Calculated properties

[BEEF-vdW] ordered PbSe₁.₅S₀.₅ (space group Fmm2) (remark: doubtful: the cell and its end members may not have kept one structure): mixing enthalpy with respect to I4/mcm PbSe₂ and I4/mcm PbS₂ = 11.07 meV atom⁻¹
[DFT-HSE06] ordered PbSe₀.₅S₁.₅ (space group Fmm2) (remark: doubtful: it includes the strain energy of another functional's geometry): mixing enthalpy with respect to I4/mcm PbSe₂ and I4/mcm PbS₂ = 13.61 meV atom⁻¹